Computed values

the P21/c monoclinic phase of HfO$_{2}$ with In dopants on 3.12% of cation sites and Ta co-dopants on 3.12% (0 GPa, Hf$_{30}$InTaO$_{64}$ quasirandom supercell, single configuration) was studied in r2SCAN+rVV10, where its calculated density equals 10.120 g cm⁻³ and its effective polar phonon frequency equals 344 cm^-1.
crystalline Hf(C$_{5}$H$_{5}$)$_{3}$ (molecular solid crystallizing in P63/m, primitive cell containing 2 formula units) was studied in rev-vdW-DF2, where its calculated density equals 2.265 g cm⁻³, its lattice constant a equals 7.904 Å and its lattice constant c equals 10.132 Å.
Within r2SCAN+rVV10, monoclinic (P21/c) ZrO$_{2}$ with La on 6.25% of cation sites and F on 3.12% of anion sites (0 GPa, Zr$_{30}$La$_{2}$O$_{62}$F$_{2}$ quasirandom supercell, single configuration) is found to have a calculated density of 5.858 g cm⁻³ and an effective polar phonon frequency of 334 cm^-1.
Within PBEsol, the amorphous phase of Ir$_{80}$C$_{20}$ (quenched from the melt) (remark: some light atoms bonded to each other; not fully relaxed; a learned potential made the glass) is found to have a mass per unit volume of 19.2 g cm⁻³.
Within r2SCAN+rVV10, tetragonal (P42/nmc) ZrO2 (clamped to the polar phase's (101) plane at +2% biaxial strain, in its own lowest orientation) is found to have a calculated density of 5.975 g cm⁻³ and an effective polar phonon frequency of 210 cm^-1.
Zn and W co-doped wurtzite AlN (6.25% and 2.08% of cation sites, respectively) (0 GPa, Al$_{44}$Zn$_{3}$WN$_{48}$ quasirandom supercell, single configuration) was studied in r2SCAN+rVV10, where its calculated density equals 3.676 g cm⁻³, its effective polar phonon frequency perpendicular to c equals 653 cm^-1 and its effective polar phonon frequency parallel to c equals 586 cm^-1.
Within PBEsol, randomly located silicon vacancy defects (V_Si) in iridium monosilicide [Pnma] (12% of Si sites, equivalent to 6.0 per 100 total lattice sites) (remark: a cell changed shape, which a film might not allow) is found to have a theoretical density of 13.5 g cm⁻³ and a volume change relative to the perfect crystal with the same number of lattice sites (uncertainty at least 0.5 percentage points) of -5.1 %.
Within r2SCAN+rVV10, tetragonal (P42/nmc) HfO2 with La on 3.12% of the cation sites, Sc on 3.12% of the cation sites and compensating vacancies on 1.56% of the O sites (stress-free, one quasi-random Hf30LaScO63 cell) (remark: the tetragonal cell is distorted, and is tetragonal only on average) is found to have a calculated density of 10.201 g cm⁻³ and an effective polar phonon frequency of 248 cm^-1.